## Nb$_5$In (P4/mmm), neutral niobium-site vacancy (next to 14 Nb), 24-atom supercell
r²SCAN results
mean outward shift of the defect site's first shell of neighbours: 0.002 Å
largest shift of a host atom: 0.055 Å

## WMoIrAg (Pmm2), neutral tungsten on the silver site (next to 4 Ag, 6 Mo and 2 W), 32-atom supercell
r²SCAN results
mean outward shift of the defect site's first shell of neighbours: -0.030 Å
largest shift of a host atom: 0.129 Å

## TaV2Mn3 (P4/mmm), neutral Mn-on-V antisite, 24-atom cell
r²SCAN results
remark: doubtful: the cells may be in different spin or electronic states, so their differences needn't come from the stated change
mean outward shift of the defect site's first shell of neighbours: 0.016 Å
largest shift of a host atom: 0.069 Å

## PtZn2Al (P63/mmc), neutral Al vacancy, 32-atom cell
r²SCAN results
mean outward shift of the defect site's first shell of neighbours: 0.023 Å
largest shift of a host atom: 0.167 Å

## CsKPdH4 (I-4m2), neutral Pd vacancy, 56-atom cell
HSE results
mean outward shift of the defect site's first shell of neighbours: -0.636 Å
largest shift of a host atom: 1.850 Å

## CaMgAl4 (F-43m), neutral Al-on-Mg antisite, 48-atom cell
r²SCAN results
mean outward shift of the defect site's first shell of neighbours: -0.018 Å
largest shift of a host atom: 0.031 Å

## CaMg14Zr (P-6m2), neutral Ca-on-Mg antisite (next to 2 Ca and 10 Mg), 32-atom cell
r²SCAN results
mean outward shift of the defect site's first shell of neighbours: 0.047 Å
largest shift of a host atom: 0.125 Å

## Hf2TiInN (P4/mmm), neutral N vacancy, 30-atom cell
GGA-PBEsol results
mean outward shift of the defect site's first shell of neighbours: -0.043 Å
largest shift of a host atom: 0.098 Å

## Ti$_{10}$NiSnSb$_4$ (C2), neutral nickel on the titanium site (15-fold site), 32-atom supercell
r²SCAN results
mean outward shift of the defect site's first shell of neighbours: -0.007 Å
largest shift of a host atom: 0.152 Å

## TiHfTaSe$_6$ (P1), neutral tantalum-site vacancy, 36-atom supercell
r²SCAN+D3(BJ) results
mean outward shift of the defect site's first shell of neighbours: 0.030 Å
largest shift of a host atom: 0.185 Å

## Zr3TiN4 (Cmmm), neutral Zr vacancy (site 1 of 2), 32-atom cell
r²SCAN results
mean outward shift of the defect site's first shell of neighbours: 0.094 Å
largest shift of a host atom: 0.131 Å

## NbIr$_8$ (I4/mmm), neutral niobium on the iridium site (next to 11 Ir and 1 Nb), 27-atom supercell
r²SCAN results
mean outward shift of the defect site's first shell of neighbours: -0.004 Å
largest shift of a host atom: 0.073 Å